compound & space group & case & functional & calculated band gap [eV] & expt. \\
\hline
As4Se3Te3 & Cm & -3% biaxial strain in the (100) plane & HSE06+D3(BJ) & 0.77 & unstrained As2Se1.5Te1.5 (alloy, amorphous): optical gap 0.94 eV (optical absorption edge) \\
Fr2K2OBrCl & I4mm & - & DD-r²SCANH & 3.86 & - \\
tetragonal CHN & I4mm & at 1.5 GPa & GLLB-SC & 9.93 & - \\
Ba2Ag & R-3m & - & HSEsol & 0.00 & - \\
ZrRhNiZn & F-43m & - & DFT-HSE06 & 0.00 & - \\
Li4BaP2 & R-3m & - & GW (G₀W₀@PBEsol) & 1.41 & - \\
TaNi2Al3 & P4/mmm & - & GAM & 0.00 & - \\
LiCa2AgBr6 & R3 & on the lattice of LiCa2AgCl6 & PBEsol0+SOC & 5.55 & - \\